[RPBE] Al4 Cu1 Rh1 (space group I422, No. 97): density of states N(E) averaged over approximately E_F ± 0.4 eV = 0.417 states/eV per atom
[DFT (LDA)] ordered PtSi0.25Ge0.75 (space group I4mm, No. 107): density of states N(E) averaged over approximately E_F ± 0.4 eV = 0.202 states/eV per atom
[MS2] Nb1 Te4 W1 (space group P-6m2, No. 187), neutral niobium self-interstitial, 24-site supercell: density of states N(E) averaged over approximately E_F ± 0.4 eV = 0.440 states/eV per atom
[DFT (PBEsol)] TiNbCN (space group P-1): density of states N(E) averaged over approximately E_F ± 0.4 eV = 0.346 states/eV per atom